DFT results

Mo3B2 (space group P4/mbm)
functional: DFT-r2SCAN
ΔH_f: -0.40 eV/atom

Hf2Pd3AgIn2 (space group P-4m2)
functional: DFT-r2SCAN
volumetric mass density: 11.77 g/cc
formation energy with respect to competing phases: 27 meV atom⁻¹
E_coh per atom: 4.65 eV/atom
total DOS at the Fermi energy: 0.48 per eV per atom

Ti2Ru3Sb2 (space group R3m)
functional: DFT-HSE06
theoretical E_gap: 1.10 eV

silver tricyanomethanide (AgC4N3) (space group Cmcm)
functional: DD-r2SCANH with spin-orbit coupling
theoretical E_gap: 6.99 eV